| crystal | symmetry | method | remark | E$_f$ [eV/atom] |
|---|---|---|---|---|
| HfVCSi | R3m | MACE-MPA-0 (machine-learned potential) | - | -0.50 |
| InGa$_3$Al$_3$As$_7$ | Cm | rSCAN | doubtful: it includes the strain energy of another functional's geometry | -0.52 |